| Compound | Space group | Theory | Result |
|---|---|---|---|
| NbMo₃S₇Se | P3m1 | PBE+D3(BJ) | volume per atom 18 Å3/atom |
| Ti₃InN₄ | Pm-3m | PBE | density 6.195 g/cc; mean nearest-neighbour distance 2.192 Å; unit-cell parameter a 4.385 Å; avg. NN distance at the In site (6 neighbors) 2.192 Å |
| Sc₂InGaS₆ | Cm | PBEsol | average distance from the S site to its first coordination shell 2.610 Å |
| Sr2NiTaO6 | Fm-3m | PBE+U | volume per atom 13 Å3/atom |